Calculations on a neutral Cd-on-Zn antisite (site 2 of 2) in CdSnZn2O4 [Pm] (32-atom cell, from the pure elements) with vdW-DF-cx (remark: doubtful: a label or description may not fit the structure that was computed) yield an E_form of 1.07 eV.

With MACE-MPA-0 (machine-learned potential), we obtain for LaAgOSe [P4/nmm] an atomic volume of 20.1 Å³ per atom.

Calculations on YAu3Ga2 [P-1] with DFT-HSE06 yield a N(E) within ~0.4 eV of E_F of 0.285 states/eV per atom.

Calculations on IrRhCuSi [F-43m] with DFT-HSE06 (remark: doubtful: the average over energy may be far from the value at the Fermi level itself, and can even change the other way) yield a N(E) within ~0.4 eV of E_F of 0.241 states/eV per atom.